Computed values

With HSE06, we obtain for the point defect Ta_Y in a-Y40O60 (averaged over sites) (remark: this method missed its lab check; a learned potential made the glass; only 1 of 5 sites gave a value) a vertical level above valence band (charge +1 to 0) of 5.37 eV and a vertical level below conduction band (charge +1 to 0) of 0.04 eV.

With r2SCAN, we obtain for amorphous 59.7HfO2–10.5Al2O3–21SiO2–8.8SrO (mol%) (remark: a learned potential made the glass) a static dielectric constant of 13.480.

Calculations on a-Hf0.6La0.4O1.377N0.282 with r2SCAN+rVV10 (remark: a learned potential made the glass) yield a density of 8.24 g/cm³.

With r2SCAN+rVV10, we obtain for a-C76Si13H11 (2.265 g/cm3) (remark: a learned potential made the glass) a harmonic heat capacity (100 K) of 0.169 J/(g K), a harmonic heat capacity (150 K) of 0.331 J/(g K), a harmonic heat capacity (200 K) of 0.498 J/(g K), a harmonic heat capacity (250 K) of 0.657 J/(g K), a harmonic heat capacity (300 K) of 0.803 J/(g K) and a harmonic heat capacity (400 K) of 1.05 J/(g K).

With r2SCAN+rVV10, we obtain for a-Sb30Ge7Se56S7 (remark: a learned potential made the glass) a density of 4.94 g/cm³.

Calculations on amorphous 60.9HfO2–14.9Ta2O5–13.8SiO2–10.3TiO2 (mol%) with r2SCAN with HSE06's shift (remark: a learned potential made the glass) yield a computed Tauc gap of 4.611 eV and a refractive index at 633 nm of 2.052.

With r2SCAN+rVV10, we obtain for amorphous 83SiO2–17CaO (mol%) (remark: a learned potential made the glass) a density of 2.408 g/cm³, a Young's modulus of 63.681 GPa, a mean coordination of the cations of 4.271, a mean bond length of 1.790 Å and a formation energy of -3.032 eV/atom.

Calculations on amorphous Hf73Lu27 oxide with r2SCAN+rVV10 (remark: a learned potential made the glass) yield a mean Born charge (Hf) of 4.90 e, a mean Born charge (Lu) of 3.76 e and a mean Born charge (O) of -2.46 e.

With r2SCAN+rVV10, we obtain for a-Si41C25B23H11 (2.275 g/cm3) (remark: a learned potential made the glass) a harmonic heat capacity (100 K) of 0.232 J/(g K), a harmonic heat capacity (150 K) of 0.423 J/(g K), a harmonic heat capacity (200 K) of 0.596 J/(g K), a harmonic heat capacity (250 K) of 0.742 J/(g K), a harmonic heat capacity (300 K) of 0.860 J/(g K) and a harmonic heat capacity (400 K) of 1.03 J/(g K).

With r2SCAN+rVV10, we obtain for a-B44Si34C22 (2.098 g/cm3) (remark: a learned potential made the glass; the alloy has partly unmixed) a harmonic heat capacity (500 K) of 1.20 J/(g K) and a harmonic heat capacity (600 K) of 1.27 J/(g K).

With r2SCAN, we obtain for amorphous Hf60Cu40 (remark: a learned potential made the glass) a harmonic heat capacity (500 K) of 0.186 J/(g K) and a harmonic heat capacity (600 K) of 0.186 J/(g K).

With r2SCAN, we obtain for Fe62B21Si10Mo7 metallic glass (remark: a learned potential made the glass) a harmonic heat capacity (100 K) of 0.226 J/(g K), a harmonic heat capacity (150 K) of 0.324 J/(g K), a harmonic heat capacity (200 K) of 0.386 J/(g K), a harmonic heat capacity (250 K) of 0.426 J/(g K), a harmonic heat capacity (300 K) of 0.453 J/(g K) and a harmonic heat capacity (400 K) of 0.484 J/(g K).

Calculations on a-Sn15Te78Se7 with r2SCAN+rVV10 (remark: a learned potential made the glass; this method failed its lab check; its conductivities tend to be low) yield a Allen-Feldman thermal conductivity (600 K) of 0.145 W/(m K).

Calculations on amorphous 70HfO2–30SrO (mol%) with r2SCAN+rVV10 (remark: a learned potential made the glass) yield an electronic dielectric constant of 3.85 and a static dielectric constant of 17.5.

With r2SCAN, we obtain for a-Ge49Se40Te11 (remark: a learned potential made the glass) a static dielectric constant of 23.744.

With r2SCAN, we obtain for Fe51B20Ni18Nb11 metallic glass (remark: a learned potential made the glass) a harmonic heat capacity (100 K) of 0.220 J/(g K), a harmonic heat capacity (150 K) of 0.309 J/(g K), a harmonic heat capacity (200 K) of 0.362 J/(g K), a harmonic heat capacity (250 K) of 0.395 J/(g K), a harmonic heat capacity (300 K) of 0.417 J/(g K) and a harmonic heat capacity (400 K) of 0.442 J/(g K).

With r2SCAN, we obtain for C on O's site in amorphous Nb2O5 (mean over sites) (remark: the same calculation in HSE06 failed its lab check; a learned potential made the glass) a transition level above valence band (+1/-2) of 2.73 eV.

Calculations on amorphous P15Te50S35 with r2SCAN+rVV10 (remark: a learned potential made the glass; its conductivities tend to be high) yield a Cahill-Pohl minimum thermal conductivity at 300 K of 0.27 W/(m K), a Cahill-Pohl minimum thermal conductivity at high temperature of 0.27 W/(m K), a longitudinal speed of sound of 2.35 km/s and a transverse speed of sound of 1.24 km/s.

With r2SCAN, we obtain for a-Hf0.53Zr0.47O1.634N0.244 (remark: a learned potential made the glass) a static dielectric constant of 22.882.

With r2SCAN+rVV10, we obtain for amorphous 22B2O3–41.5GeO2–36.6SiO2 (mol%) (remark: a learned potential made the glass) a harmonic heat capacity (100 K) of 0.261 J/(g K), a harmonic heat capacity (150 K) of 0.381 J/(g K), a harmonic heat capacity (200 K) of 0.482 J/(g K), a harmonic heat capacity (250 K) of 0.567 J/(g K), a harmonic heat capacity (300 K) of 0.639 J/(g K) and a harmonic heat capacity (400 K) of 0.751 J/(g K).

With r2SCAN+rVV10, we obtain for amorphous Ge27Se50S23 (remark: a learned potential made the glass) a mean Born charge (Ge) of 2.41 e, a mean Born charge (S) of -1.24 e and a mean Born charge (Se) of -0.72 e.

Calculations on amorphous Sb13Te49S38 with r2SCAN+rVV10 (remark: a learned potential made the glass) yield a harmonic heat capacity (100 K) of 0.199 J/(g K), a harmonic heat capacity (150 K) of 0.231 J/(g K), a harmonic heat capacity (200 K) of 0.247 J/(g K), a harmonic heat capacity (250 K) of 0.256 J/(g K), a harmonic heat capacity (300 K) of 0.262 J/(g K) and a harmonic heat capacity (400 K) of 0.267 J/(g K).

Calculations on amorphous 58ZrO2–37PbO–5BaO (mol%) with r2SCAN+rVV10 (remark: a learned potential made the glass) yield an electronic dielectric constant of 4.57 and a static dielectric constant of 22.2.

With r2SCAN+rVV10, we obtain for amorphous Si73Ba17Ge10 oxide (remark: a learned potential made the glass) a harmonic heat capacity (500 K) of 0.711 J/(g K) and a harmonic heat capacity (600 K) of 0.752 J/(g K).

Calculations on amorphous Ni50B30Ta20 with r2SCAN (remark: a learned potential made the glass; this method failed its lab check) yield a total thermal conductivity at 300 K of 4.43 W/(m K), an electronic thermal conductivity at 300 K of 3.86 W/(m K) and a vibrational thermal conductivity at 300 K of 0.57 W/(m K).

Calculations on amorphous Ge17Ag10S73 with r2SCAN+rVV10 (remark: a learned potential made the glass; this method failed its lab check; its conductivities tend to be low) yield a Allen-Feldman thermal conductivity at 300 K of 0.197 W/(m K) and a thermal diffusivity at 300 K of 0.131 mm²/s.

Calculations on As on N's site in amorphous Si3N4 (mean over sites) with HSE06 (remark: this method missed its lab check in oxides; a learned potential made the glass; only 3 of 6 sites gave a value) yield a vertical level above valence band (charge 0 to +1) of 0.07 eV and a vertical level below conduction band (charge 0 to +1) of 4.19 eV.

Calculations on amorphous Hf85Al15 oxide with r2SCAN+rVV10 (remark: a learned potential made the glass) yield a density of 8.782 g/cm³, a Young's modulus of 158.230 GPa, a mean coordination of the cations of 6.186, a mean bond length of 2.077 Å and a formation energy of -3.665 eV/atom.

Calculations on amorphous 50.6SiO2–20.5Al2O3–28.9SrO (mol%) with r2SCAN+rVV10 (remark: a learned potential made the glass) yield a harmonic heat capacity (500 K) of 0.790 J/(g K) and a harmonic heat capacity (600 K) of 0.832 J/(g K).

Calculations on amorphous Hf51La49 oxynitride with 11% N with r2SCAN (remark: a learned potential made the glass) yield a static dielectric constant of 22.812.

Calculations on interstitial C in amorphous LaAlO3 (mean over sites) with HSE06 (remark: this method missed its lab check; a learned potential made the glass) yield a vertical level above valence band (charge +1 to +2) of 2.05 eV, a vertical level below conduction band (charge +1 to +2) of 3.22 eV, a vertical level above valence band (charge 0 to +1) of 1.90 eV, a vertical level below conduction band (charge 0 to +1) of 3.37 eV, a vertical level above valence band (charge 0 to -1) of 4.89 eV and a vertical level below conduction band (charge 0 to -1) of 0.38 eV.

Calculations on a-Si0.54Al0.23Zr0.23O1.641N0.162 with r2SCAN (remark: a learned potential made the glass) yield a static dielectric constant of 7.849.